Simulation summary

- trigonal strontium silver telluride (Sr$_{8}$Ag$_{3}$Te$_{10}$) in No. 164: r2SCAN crystal density 5.18 g/cc, energy relative to the most stable decomposition products 39 meV/atom, E$_{coh}$ 3.71 eV atom⁻¹, DOS at E$_{F}$ 0.30 per eV per atom
- SnSe2 in R-3m: the study of doping limits (r2SCAN+rVV10, against HSE06's band edges) n-type Fermi-level limit below E$_{C}$ -1.26 eV, E$_{pin}$(p-type) − E$_{VBM}$ 0.49 eV
- ScHf2N in R3m: r2SCAN G-modulus 86 GPa, modulus of elasticity in tension 212 GPa
- ($\bar{1}$41) triclinic GeAs$_{2}$O$_{7}$ surface in No. 2: band alignment in G0W0 (on r2SCAN's bands) G0W0 ionization potential 11.90 eV, depth of the G0W0 conduction band minimum below the vacuum level at the most stable surface 5.96 eV